Calculated properties

According to r²SCAN with half a core hole, an O atom (neighbours In at 2.14 Å (which has 6 O), In at 2.18 Å (6 O), In at 2.24 Å (5 O), In at 2.40 Å (5 O)) in amorphous In-Ga-Zn-O (In:Ga:Zn = 4:1:1) (quenched structure 7 without defects, reorganized into a lower-energy form, spectrum broadened by 1 eV, energy scale aligned using the measured ZnO peak) (remark: not checked against measurements; a learned potential made the glass) has an O K-edge absorption cross section at the 1st of 3 peaks of 1.37 Mb, an absolute height of the 2nd of 3 peaks in the oxygen K-edge absorption spectrum of 0.77 Mb and a σ_peak (O K-edge XAS, peak 3 of 3) of 1.19 Mb.

According to LAK with a full core hole on r²SCAN geometries, an O atom (neighbours Ga at 1.86 Å (which has 4 O), In at 2.19 Å (6 O), In at 2.36 Å (6 O), In at 2.54 Å (6 O)) in amorphous In-Ga-Zn-O (In:Ga:Zn = 3:2:1) (pristine structure from quench run 8, 1 eV line broadening, absolute energy scale set by the measured peak of ZnO) (remark: not checked against measurements; a learned potential made the glass) has an O K-edge absorption cross section at the 1st of 3 peaks of 0.96 Mb, an absolute height of the 2nd of 3 peaks in the oxygen K-edge absorption spectrum of 1.09 Mb and a σ_peak (O K-edge XAS, peak 3 of 3) of 0.38 Mb.

According to r²SCAN with half a core hole, an O atom (of a hydroxyl; neighbours Zn at 2.08 Å (which has 4 O), Zn at 2.08 Å (4 O), In at 2.17 Å (6 O); H at 0.987 Å; 0.99 Å from the defect) at interstitial H (charge +1; as a hydroxyl; nearest metals Zn at 2.5 Å, Zn at 2.5 Å, In at 2.6 Å, In at 2.7 Å and In at 2.8 Å) in amorphous In-Ga-Zn-O (In:Ga:Zn = 1:3:2) (broadening = 1 eV, energy calibrated to expt. ZnO peak) (remark: not checked against measurements; a learned potential made the glass) has an O K-edge absorption cross section at the 1st of 2 peaks of 1.03 Mb and an absolute height of the 2nd of 2 peaks in the oxygen K-edge absorption spectrum of 1.55 Mb.

At the r²SCAN with a full core hole level, an O atom (neighbours In at 2.13 Å (which has 5 O), In at 2.17 Å (5 O), Zn at 2.20 Å (5 O), In at 2.22 Å (5 O)) in amorphous In-Ga-Zn-O (In:Ga:Zn = 3:1:2) (pristine structure from quench run 7, 1 eV line broadening, absolute energy scale set by the measured peak of ZnO) (remark: not checked against measurements; a learned potential made the glass) shows an O K-edge absorption cross section at the 1st of 3 peaks of 0.79 Mb, an absolute height of the 2nd of 3 peaks in the oxygen K-edge absorption spectrum of 0.86 Mb and a σ_peak (O K-edge XAS, peak 3 of 3) of 0.61 Mb.

At the LAK with a full core hole on r²SCAN geometries level, an O atom (neighbours Ga at 1.86 Å (which has 4 O), In at 2.25 Å (6 O), In at 2.32 Å (6 O)) in InGaZnO4 (amorphous, quench rate = 270 K/ps) (quenched structure 5 without defects, reorganized into a lower-energy form, spectrum broadened by 1 eV, energy scale aligned using the measured ZnO peak) (remark: not checked against measurements; a learned potential made the glass) shows an O K-edge absorption cross section at the 1st of 3 peaks of 1.33 Mb, an absolute height of the 2nd of 3 peaks in the oxygen K-edge absorption spectrum of 0.75 Mb and a σ_peak (O K-edge XAS, peak 3 of 3) of 0.60 Mb.

According to r²SCAN with half a core hole, an O atom (neighbours Ga at 1.77 Å (which has 4 O), Ga at 1.78 Å (4 O)) in amorphous GaZnO_x (Ga/Zn = 1/1) (pristine structure from quench run 8, 1 eV line broadening, absolute energy scale set by the measured peak of ZnO) (remark: not checked against measurements; a learned potential made the glass) has an O K-edge absorption cross section at the 1st of 3 peaks of 1.20 Mb, an absolute height of the 2nd of 3 peaks in the oxygen K-edge absorption spectrum of 0.56 Mb and a σ_peak (O K-edge XAS, peak 3 of 3) of 0.55 Mb.

At the LAK with a full core hole on r²SCAN geometries level, an O atom (neighbours Zn at 1.94 Å (which has 4 O), Zn at 1.95 Å (4 O), Zn at 1.98 Å (4 O), Zn at 2.10 Å (4 O)) in amorphous In-Zn oxide (In:Zn = 1:3) (defect-free, quenched sample 6, 1 eV broadening, energy scale calibrated to ZnO's measured peak) (remark: not checked against measurements; a learned potential made the glass) shows an O K-edge absorption cross section at the 1st of 2 peaks of 0.89 Mb and an absolute height of the 2nd of 2 peaks in the oxygen K-edge absorption spectrum of 1.02 Mb.

At the r²SCAN with a full core hole level, the mean spectrum of 8 random O atoms in amorphous In-Zn oxide (In:Zn = 1:5) (defect-free, quenched sample 6, 1 eV broadening, energy scale calibrated to ZnO's measured peak) (remark: not checked against measurements; a learned potential made the glass) shows an O K-edge absorption cross section at the 1st of 2 peaks of 0.86 Mb and an absolute height of the 2nd of 2 peaks in the oxygen K-edge absorption spectrum of 0.69 Mb.

According to LAK with a full core hole on r²SCAN geometries, an O atom (neighbours Zn at 2.02 Å (which has 4 O), Zn at 2.04 Å (4 O), In at 2.12 Å (5 O), Zn at 2.21 Å (5 O); 2.69 Å from the defect) at an O vacancy (charge +2; the missing O was bonded to 2 In and 1 Zn; nearest metals Zn at 2.1 Å, In at 2.2 Å, In at 2.3 Å, In at 3.3 Å and Zn at 3.5 Å) in amorphous In-Ga-Zn-O (In:Ga:Zn = 2:1:3) (broadening = 1 eV, energy calibrated to expt. ZnO peak) (remark: not checked against measurements; a learned potential made the glass) has an O K-edge absorption cross section at the 1st of 2 peaks of 1.05 Mb and an absolute height of the 2nd of 2 peaks in the oxygen K-edge absorption spectrum of 0.57 Mb.

According to LAK with a full core hole on r²SCAN geometries, an O atom (neighbours In at 2.06 Å (which has 5 O), In at 2.17 Å (6 O), In at 2.25 Å (6 O), In at 2.30 Å (5 O)) in amorphous InZnO_x (In/Zn = 2/1) (pristine structure from quench run 7, 1 eV line broadening, absolute energy scale set by the measured peak of ZnO) (remark: not checked against measurements; a learned potential made the glass) has an O K-edge absorption cross section at the 1st of 4 peaks of 1.25 Mb, an absolute height of the 2nd of 4 peaks in the oxygen K-edge absorption spectrum of 0.61 Mb, a σ_peak (O K-edge XAS, peak 3 of 4) of 0.54 Mb and an absolute height of the 4th of 4 oxygen K-edge XAS peaks of 0.42 Mb.

At the r²SCAN with half a core hole level, an O atom (neighbours Ga at 1.87 Å (which has 4 O), Ga at 1.89 Å (5 O), Ga at 1.99 Å (5 O)) in amorphous InGaO_x (In/Ga = 1/5) (pristine structure from quench run 5, 1 eV line broadening, absolute energy scale set by the measured peak of ZnO) (remark: not checked against measurements; a learned potential made the glass) shows an O K-edge absorption cross section at the 1st of 3 peaks of 1.16 Mb, an absolute height of the 2nd of 3 peaks in the oxygen K-edge absorption spectrum of 0.97 Mb and a σ_peak (O K-edge XAS, peak 3 of 3) of 0.62 Mb.

At the r²SCAN with a full core hole level, an O atom (of a hydroxyl; neighbours In at 2.06 Å (which has 6 O), In at 2.42 Å (5 O); H at 0.983 Å; 0.98 Å from the defect) at interstitial H (charge +1; as a hydroxyl; nearest metals Ga at 2.4 Å, In at 2.6 Å, Zn at 2.9 Å, In at 3.1 Å and In at 3.2 Å) in amorphous In-Ga-Zn oxide (In:Ga:Zn = 5:1:6) (1 eV broadening, energy scale calibrated to ZnO's measured peak) (remark: not checked against measurements; a learned potential made the glass) shows an O K-edge absorption cross section at the 1st of 3 peaks of 0.64 Mb, an absolute height of the 2nd of 3 peaks in the oxygen K-edge absorption spectrum of 1.12 Mb and a σ_peak (O K-edge XAS, peak 3 of 3) of 0.32 Mb.

At the r²SCAN with half a core hole level, an O atom (neighbours Ga at 1.80 Å (which has 4 O), Ga at 1.84 Å (3 O); 2.34 Å from the defect) at an O vacancy (charge 0; the missing O was bonded to 3 Ga; nearest metals Ga at 1.2 Å, Ga at 1.7 Å, Ga at 2.6 Å, Ga at 3.1 Å and Ga at 3.1 Å) in amorphous Ga-Zn oxide (Ga:Zn = 5:1) (1 eV broadening, energy scale calibrated to ZnO's measured peak) (remark: not checked against measurements; a learned potential made the glass; includes a lasting rearrangement of the glass) shows an O K-edge absorption cross section at the 1st of 4 peaks of 0.89 Mb, an absolute height of the 2nd of 4 peaks in the oxygen K-edge absorption spectrum of 1.19 Mb, a σ_peak (O K-edge XAS, peak 3 of 4) of 0.59 Mb and an absolute height of the 4th of 4 oxygen K-edge XAS peaks of 0.47 Mb.

At the r²SCAN with a full core hole level, an O atom (of a hydroxyl; neighbours Zn at 2.10 Å (which has 5 O), In at 2.16 Å (6 O), In at 2.23 Å (5 O); H at 0.977 Å; 0.98 Å from the defect) at interstitial H (charge +1; as a hydroxyl; nearest metals Zn at 2.4 Å, Zn at 2.5 Å, Zn at 2.5 Å, In at 2.6 Å and In at 2.7 Å) in amorphous In-Ga-Zn-O (In:Ga:Zn = 5:1:3) (broadening = 1 eV, energy calibrated to expt. ZnO peak) (remark: not checked against measurements; a learned potential made the glass; the structure isn't a minimum in HSE06; includes a lasting rearrangement of the glass) shows an O K-edge absorption cross section at the 1st of 3 peaks of 1.38 Mb, an absolute height of the 2nd of 3 peaks in the oxygen K-edge absorption spectrum of 0.88 Mb and a σ_peak (O K-edge XAS, peak 3 of 3) of 0.73 Mb.

At the r²SCAN with half a core hole level, an O atom (neighbours Ga at 1.82 Å (which has 5 O), Ga at 1.86 Å (5 O), In at 2.07 Å (5 O); 3.01 Å from the defect) at an O vacancy (charge 0; the missing O was bonded to 1 In and 2 Ga; nearest metals Ga at 1.6 Å, Ga at 1.6 Å, In at 2.3 Å, Ga at 3.5 Å and Ga at 3.8 Å) in amorphous In-Ga-Zn oxide (In:Ga:Zn = 2:3:1) (1 eV broadening, energy scale calibrated to ZnO's measured peak) (remark: not checked against measurements; a learned potential made the glass) shows an O K-edge absorption cross section at the 1st of 3 peaks of 0.75 Mb, an absolute height of the 2nd of 3 peaks in the oxygen K-edge absorption spectrum of 0.93 Mb and a σ_peak (O K-edge XAS, peak 3 of 3) of 0.87 Mb.

At the r²SCAN with half a core hole level, an O atom (neighbours Ga at 1.85 Å (which has 4 O), Ga at 1.88 Å (5 O), Ga at 1.93 Å (4 O); 2.61 Å from the defect) at an O vacancy (charge 0; the missing O was bonded to 2 Ga and 1 Zn; nearest metals Ga at 1.4 Å, Zn at 1.7 Å, Ga at 1.8 Å, Zn at 3.3 Å and Ga at 3.5 Å) in amorphous Ga-Zn oxide (Ga:Zn = 2:1) (1 eV broadening, energy scale calibrated to ZnO's measured peak) (remark: not checked against measurements; a learned potential made the glass) shows an O K-edge absorption cross section at the 1st of 4 peaks of 0.92 Mb, an absolute height of the 2nd of 4 peaks in the oxygen K-edge absorption spectrum of 0.91 Mb, a σ_peak (O K-edge XAS, peak 3 of 4) of 0.83 Mb and an absolute height of the 4th of 4 oxygen K-edge XAS peaks of 0.95 Mb.